Calculated properties

Compound, Symmetry, Functional, Result, experimental value
hexagonal WO3, P6/mmm, r²SCAN, electron mass (in the ab plane) 0.55 m_e; electron mass (along c) 0.19 m_e, "WO3 (P21/c): electron mass = 0.9 m_e (298 K, approximate value)"
double perovskite Bi2FeCrO6, -, r²SCAN+U, electron mass (in the ab plane) 11 m_e; electron mass (along c) 6.2 m_e, -
CaCuScSe3 (calcium copper scandium selenide), P21/m, r²SCAN, electron mass (along b) 0.35 m_e; electron mass (at 2° from a) 0.46 m_e; electron mass (at 2° from the normal to the ab plane) 11 m_e, -
Sr2CoN2 (strontium cobalt nitride), C2/m, r²SCAN, electron mass (at 11° from the normal to the ab plane) 0.82 m_e; electron mass (at 11° from a) 1.1 m_e; electron mass (along b) 4.3 m_e, -
Rb2PbPuSe4 (rubidium lead plutonium selenide), P2/m, r²SCAN+rVV10, electron mass (along b) 3.2 m_e; electron mass (along c) 22 m_e, -
SrHgNpBr6 (strontium mercury neptunium bromide), P312, r²SCAN+rVV10, electron mass (in the ab plane) 11 m_e; electron mass (along c) 18 m_e, -
LiI (lithium iodide), P63/mmc, r²SCAN+rVV10, electron mass (in the ab plane) 0.53 m_e; electron mass (along c) 0.36 m_e, -
KSr(BH4)3, Pna21, r²SCAN, electron mass (along c) 1.1 m_e; electron mass (along b) 2.8 m_e; electron mass (along a) 3.8 m_e, -